Relaxed structures from a DFT study of interstitial Li in Ge (Fd-3m); at the measured lattice

They can include metastable forms, forms that only their symmetry keeps from distorting, and reference structures, such as a clean host or a free molecule. Many lattices were held, and may come from another functional. Learned potentials proposed many of the starting structures, and made any amorphous part.

A supercell with the defect (64 Ge and 1 Li atoms, charge +1), relaxed in r2SCAN:
65
Lattice="-11.3141 0.0001 0 -0.0001 11.3155 0 0 0 -11.3156" pbc="T T T"
Ge -10.62 0.697 -10.598
Ge -4.954 0.703 -10.605
Ge -7.772 3.54 -10.598
Ge -2.133 3.525 -10.602
Ge -10.601 6.371 -10.605
Ge -4.96 6.352 -10.599
Ge -7.779 9.193 -10.608
Ge -2.118 9.2 -10.598
Ge -6.364 2.119 -9.193
Ge -0.708 2.124 -9.192
Ge -3.534 4.95 -9.192
Ge -9.195 4.952 -9.194
Ge -6.362 7.784 -9.197
Ge -0.706 7.777 -9.194
Ge -9.188 10.611 -9.197
Ge -3.539 10.608 -9.194
Ge -7.779 0.706 -7.78
Ge -2.118 0.696 -7.786
Ge -10.602 3.529 -7.782
Ge -4.961 3.54 -7.786
Ge -7.767 6.357 -7.791
Ge -2.129 6.371 -7.781
Ge -10.615 9.205 -7.791
Ge -4.952 9.193 -7.78
Ge -9.19 2.12 -6.368
Ge -3.572 2.085 -6.398
Ge -6.364 4.952 -6.363
Ge -0.704 4.953 -6.384
Ge -9.148 7.824 -6.409
Ge -3.538 7.783 -6.368
Ge -6.362 10.611 -6.37
Ge -0.706 10.608 -6.363
Ge -10.601 0.704 -4.957
Ge -7.777 3.529 -4.957
Ge -2.167 3.49 -4.995
Ge -10.552 6.419 -5.006
Ge -4.953 6.371 -4.957
Ge -2.129 9.195 -4.957
Ge -4.96 0.697 -4.939
Ge -7.767 9.205 -4.944
Ge -6.367 2.124 -3.535
Ge -0.709 2.097 -3.533
Ge -3.56 4.948 -3.534
Li -0.708 4.943 -3.528
Ge -9.173 4.953 -3.539
Ge -6.364 7.777 -3.538
Ge -0.705 7.798 -3.539
Ge -9.195 10.608 -3.538
Ge -3.534 10.606 -3.535
Ge -7.772 0.696 -2.126
Ge -2.133 0.701 -2.111
Ge -10.562 3.489 -2.075
Ge -4.956 3.525 -2.112
Ge -7.777 6.371 -2.115
Ge -2.167 6.409 -2.076
Ge -10.602 9.195 -2.115
Ge -4.961 9.2 -2.126
Ge -9.158 2.084 -0.669
Ge -3.541 2.116 -0.702
Ge -6.367 4.95 -0.709
Ge -0.709 4.948 -0.682
Ge -9.19 7.782 -0.706
Ge -3.573 7.813 -0.67
Ge -6.364 10.608 -0.704
Ge -0.708 10.606 -0.709

A supercell with the defect (64 Ge and 1 Li atoms, charge +1), relaxed in HSE06:
65
Lattice="-11.3141 0.0001 0 -0.0001 11.3155 0 0 0 -11.3156" pbc="T T T"
Ge -10.618 0.696 -10.597
Ge -4.951 0.706 -10.606
Ge -7.772 3.542 -10.599
Ge -2.13 3.528 -10.602
Ge -10.598 6.374 -10.607
Ge -4.961 6.354 -10.597
Ge -7.776 9.196 -10.607
Ge -2.115 9.2 -10.599
Ge -6.362 2.122 -9.196
Ge -0.705 2.126 -9.192
Ge -9.193 4.955 -9.195
Ge -3.531 4.952 -9.192
Ge -6.361 7.787 -9.195
Ge -0.703 7.779 -9.195
Ge -9.185 10.612 -9.195
Ge -3.535 10.61 -9.196
Ge -7.776 0.708 -7.78
Ge -2.114 0.696 -7.788
Ge -10.6 3.531 -7.78
Ge -4.961 3.543 -7.788
Ge -7.769 6.36 -7.789
Ge -2.126 6.371 -7.781
Ge -10.612 9.203 -7.789
Ge -4.949 9.196 -7.78
Ge -9.185 2.124 -6.37
Ge -3.577 2.08 -6.405
Ge -0.708 4.95 -6.381
Ge -6.363 4.955 -6.364
Ge -9.155 7.816 -6.402
Ge -3.533 7.786 -6.37
Ge -6.362 10.611 -6.371
Ge -0.703 10.609 -6.364
Ge -10.597 0.706 -4.96
Ge -7.777 3.532 -4.955
Ge -2.175 3.483 -5
Ge -10.565 6.408 -4.995
Ge -4.952 6.375 -4.96
Ge -2.125 9.195 -4.955
Ge -4.962 0.695 -4.937
Ge -7.769 9.203 -4.944
Ge -6.365 2.126 -3.536
Ge -0.709 2.096 -3.538
Ge -3.561 4.949 -3.538
Li -0.757 4.899 -3.509
Ge -9.18 4.952 -3.536
Ge -6.363 7.779 -3.539
Ge -0.706 7.793 -3.536
Ge -9.193 10.61 -3.539
Ge -3.531 10.607 -3.536
Ge -7.771 0.697 -2.127
Ge -2.131 0.701 -2.111
Ge -10.564 3.487 -2.075
Ge -4.956 3.526 -2.111
Ge -7.778 6.371 -2.117
Ge -2.171 6.408 -2.075
Ge -10.601 9.194 -2.117
Ge -4.96 9.201 -2.127
Ge -9.157 2.084 -0.67
Ge -3.537 2.12 -0.704
Ge -6.365 4.952 -0.711
Ge -0.707 4.951 -0.685
Ge -9.186 7.786 -0.707
Ge -3.573 7.814 -0.67
Ge -6.361 10.611 -0.706
Ge -0.705 10.607 -0.711

A supercell with the defect (64 Ge and 1 Li atoms, charge +1), relaxed in PBEsol:
65
Lattice="-11.3141 0.0001 0 -0.0001 11.3155 0 0 0 -11.3156" pbc="T T T"
Ge -10.623 0.695 -10.597
Ge -4.955 0.702 -10.604
Ge -7.773 3.54 -10.597
Ge -2.132 3.525 -10.604
Ge -4.962 6.349 -10.597
Ge -10.601 6.37 -10.606
Ge -7.78 9.193 -10.608
Ge -2.117 9.199 -10.597
Ge -6.364 2.119 -9.194
Ge -0.708 2.125 -9.191
Ge -3.532 4.949 -9.191
Ge -9.196 4.952 -9.195
Ge -6.36 7.785 -9.198
Ge -0.706 7.776 -9.195
Ge -9.187 10.612 -9.198
Ge -3.538 10.608 -9.194
Ge -7.779 0.706 -7.779
Ge -2.117 0.695 -7.786
Ge -10.602 3.529 -7.78
Ge -4.962 3.54 -7.786
Ge -7.766 6.355 -7.793
Ge -2.128 6.37 -7.78
Ge -10.616 9.206 -7.792
Ge -4.951 9.193 -7.779
Ge -9.189 2.12 -6.369
Ge -3.575 2.082 -6.4
Ge -6.363 4.952 -6.362
Ge -0.703 4.954 -6.381
Ge -9.142 7.829 -6.415
Ge -3.537 7.783 -6.369
Ge -6.36 10.612 -6.371
Ge -0.705 10.609 -6.362
Ge -10.601 0.705 -4.957
Ge -7.779 3.529 -4.956
Ge -2.169 3.488 -4.998
Ge -10.548 6.424 -5.01
Ge -4.953 6.371 -4.957
Ge -2.128 9.193 -4.956
Ge -4.961 0.696 -4.935
Ge -7.766 9.206 -4.942
Ge -6.367 2.125 -3.535
Ge -0.709 2.1 -3.534
Ge -3.557 4.949 -3.535
Li -0.712 4.943 -3.528
Ge -9.177 4.954 -3.54
Ge -6.364 7.776 -3.538
Ge -0.704 7.795 -3.54
Ge -9.196 10.609 -3.538
Ge -3.532 10.605 -3.535
Ge -7.772 0.695 -2.126
Ge -2.132 0.702 -2.111
Ge -10.56 3.487 -2.074
Ge -4.955 3.525 -2.111
Ge -7.779 6.369 -2.115
Ge -2.17 6.411 -2.075
Ge -10.603 9.193 -2.115
Ge -4.962 9.199 -2.126
Ge -9.157 2.081 -0.667
Ge -3.541 2.117 -0.702
Ge -6.367 4.949 -0.711
Ge -0.709 4.949 -0.686
Ge -9.189 7.783 -0.706
Ge -3.576 7.814 -0.667
Ge -6.364 10.608 -0.704
Ge -0.708 10.605 -0.711

A supercell with the defect (64 Ge and 1 Li atoms, charge +1), relaxed in RPBE:
65
Lattice="-11.3141 0.0001 0 -0.0001 11.3155 0 0 0 -11.3156" pbc="T T T"
Ge -10.624 0.695 -10.597
Ge -4.954 0.703 -10.604
Ge -7.772 3.541 -10.597
Ge -2.131 3.526 -10.605
Ge -4.962 6.348 -10.597
Ge -10.602 6.37 -10.608
Ge -7.779 9.193 -10.608
Ge -2.116 9.2 -10.597
Ge -6.364 2.119 -9.194
Ge -0.709 2.126 -9.191
Ge -3.531 4.949 -9.191
Ge -9.197 4.952 -9.195
Ge -6.361 7.785 -9.198
Ge -0.706 7.775 -9.194
Ge -9.187 10.612 -9.197
Ge -3.538 10.608 -9.194
Ge -7.779 0.706 -7.779
Ge -2.116 0.695 -7.786
Ge -10.603 3.53 -7.779
Ge -4.962 3.541 -7.786
Ge -7.765 6.354 -7.793
Ge -2.128 6.369 -7.779
Ge -10.617 9.207 -7.793
Ge -4.951 9.193 -7.779
Ge -9.189 2.12 -6.368
Ge -3.578 2.079 -6.402
Ge -6.364 4.952 -6.361
Ge -0.704 4.954 -6.378
Ge -9.14 7.832 -6.418
Ge -3.537 7.783 -6.368
Ge -6.361 10.612 -6.37
Ge -0.706 10.609 -6.361
Ge -10.601 0.706 -4.956
Ge -7.78 3.53 -4.955
Ge -2.17 3.487 -4.999
Ge -10.547 6.425 -5.012
Ge -4.951 6.37 -4.957
Ge -2.128 9.193 -4.956
Ge -4.962 0.695 -4.934
Ge -7.765 9.207 -4.941
Ge -6.367 2.126 -3.534
Ge -0.709 2.103 -3.534
Ge -3.554 4.949 -3.535
Li -0.711 4.944 -3.529
Ge -9.18 4.954 -3.54
Ge -6.364 7.775 -3.537
Ge -0.704 7.792 -3.54
Ge -9.197 10.609 -3.537
Ge -3.531 10.605 -3.534
Ge -7.772 0.695 -2.128
Ge -2.131 0.703 -2.112
Ge -10.559 3.486 -2.072
Ge -4.954 3.526 -2.112
Ge -7.78 6.369 -2.116
Ge -2.171 6.413 -2.073
Ge -10.603 9.193 -2.116
Ge -4.962 9.2 -2.127
Ge -9.155 2.078 -0.664
Ge -3.541 2.117 -0.702
Ge -6.367 4.949 -0.712
Ge -0.709 4.949 -0.689
Ge -9.189 7.783 -0.706
Ge -3.578 7.816 -0.665
Ge -6.364 10.608 -0.705
Ge -0.709 10.605 -0.712
